Ge substituting for Si (next to 6 Ni, 1 Pt and 6 Si) in PtNi3Si4 (space group R3) (12.5% Ge) was studied in DFT (LDA), where its lattice parameter a equals 6.508 angstrom, its unit-cell parameter c equals 7.861 angstrom, its average distance from the impurity site to the 13 nearest atoms equals 2.697 angstrom and its ΔV<sub>atom</sub>/V<sub>atom</sub> equals 1.526 %.
Within DFT-PBE, Se substituting for Cl (next to 2 Li and 4 Na) in Na4Li2MnCl8 (space group I4/mmm) (1 in 16) is found to have a lattice parameter a of 7.903 angstrom, a unit-cell parameter c of 11.07 angstrom, an average distance from the impurity site to the 6 nearest atoms of 2.782 angstrom and a ΔV<sub>atom</sub>/V<sub>atom</sub> of 1.999 %.
Within DFT-PBEsol, a 2D form of NbSTe is found to have a lattice parameter a of 3.473 angstrom, a ⟨d<sub>NN</sub>⟩ of 2.564 angstrom, a thickness excluding van der Waals radii of 3.354 angstrom and an average nearest-neighbor distance around Te (CN = 3) of 2.799 angstrom.
InGa<sub>3</sub>As<sub>4</sub> (space group No. 156) was studied in DFT-r2SCAN, where its lattice parameter a equals 4.070 angstrom and its unit-cell parameter c equals 26.95 angstrom.
Pt<sub>2</sub>GeSi (space group No. 6) was studied in DFT-PBEsol, where its lattice parameter a equals 5.684 angstrom, its b equals 3.635 angstrom, its unit-cell parameter c equals 12.04 angstrom, its theoretical density equals 13.11 g/cc, its ⟨d<sub>NN</sub>⟩ equals 2.449 angstrom and its β (conventional cell) equals 90.19 degrees.
AlIn3Ga2Te4S4 (space group Pm) was studied in DFT-r2SCAN, where its lattice parameter a equals 6.874 angstrom, its b equals 4.076 angstrom and its unit-cell parameter c equals 13.56 angstrom.
CsCl-type CoSi (space group No. 221) was studied in DFT-PBEsol, where its lattice parameter a equals 2.753 angstrom, its theoretical density equals 6.926 g/cc, its ⟨d<sub>NN</sub>⟩ equals 2.384 angstrom and its closest atom–atom distance equals 2.384 angstrom. Measurements on CoSi (P213) find a density of 6.58 g/cm³.
Within DFT-PBE, substitutional As on the S site (next to 3 Be and 1 Zn) in BeZnS<sub>2</sub> (space group No. 156) (-3% biaxial strain in the (0001) plane, 1/18 doping) is found to have a lattice parameter a of 3.531 angstrom, a unit-cell parameter c of 6.158 angstrom, an average distance from the impurity site to the 4 nearest atoms of 2.256 angstrom and a ΔV<sub>atom</sub>/V<sub>atom</sub> of 0.687 %.
Within DFT-PBEsol, FeCoSi<sub>2</sub> (space group No. 4) is found to have a lattice parameter a of 4.418 angstrom, a b of 4.418 angstrom, a unit-cell parameter c of 4.422 angstrom, a theoretical density of 6.578 g/cc, a ⟨d<sub>NN</sub>⟩ of 2.283 angstrom and a β (conventional cell) of 90.27 degrees.
Within DFT-PBE, IrPd (space group No. 166) is found to have a lattice parameter a of 2.762 angstrom, a unit-cell parameter c of 26.97 angstrom, a theoretical density of 16.70 g/cc, a ⟨d<sub>NN</sub>⟩ of 2.717 angstrom and a closest atom–atom distance of 2.672 angstrom.
Zn<sub>5</sub>SSe<sub>2</sub>Te<sub>2</sub> (space group No. 44) was studied in DFT-r2SCAN, where its lattice parameter a equals 4.108 angstrom, its b equals 4.109 angstrom and its unit-cell parameter c equals 28.77 angstrom.
Substitutional N on the C site in Ba<sub>2</sub>Ag<sub>2</sub>CS (space group No. 187) (1 out of 4) was studied in DFT-PBEsol, where its lattice parameter a equals 4.266 angstrom, its unit-cell parameter c equals 9.049 angstrom, its average distance from the impurity site to the 3 nearest atoms equals 2.888 angstrom and its ΔV<sub>atom</sub>/V<sub>atom</sub> equals 2.765 %.
Within DFT-PBE, As substituting for Ge (site 1 of 5) in Si6CGe5 (space group P3m1) (1 in 15) is found to have a lattice parameter a of 3.840 angstrom, a unit-cell parameter c of 18.78 angstrom, an average distance from the impurity site to the 4 nearest atoms of 2.425 angstrom and a ΔV<sub>atom</sub>/V<sub>atom</sub> of 0.049 %.
Substitutional Al on the Ge site in Li<sub>4</sub>Ag<sub>2</sub>ZnGe (space group No. 160) (1 out of 4) was studied in DFT-PBEsol, where its lattice parameter a equals 4.374 angstrom, its unit-cell parameter c equals 21.49 angstrom, its average distance from the impurity site to the 8 nearest atoms equals 2.697 angstrom and its ΔV<sub>atom</sub>/V<sub>atom</sub> equals 0.332 %.
Within DFT-PBE, ScAlIn<sub>2</sub>N<sub>4</sub> (space group No. 10) (ε<sub>biaxial</sub> = -1%, strain plane (001) in the ordered-cell basis) is found to have a lattice parameter a of 5.469 angstrom, a b of 3.170 angstrom and a unit-cell parameter c of 5.552 angstrom.
Within DFT-PBE, Hg substituting for Al in zinc-blende AlP (space group F-43m) (1 in 27) is found to have a lattice parameter a of 5.520 angstrom, an average distance from the impurity site to the 4 nearest atoms of 2.536 angstrom and a ΔV<sub>atom</sub>/V<sub>atom</sub> of 0.766 %.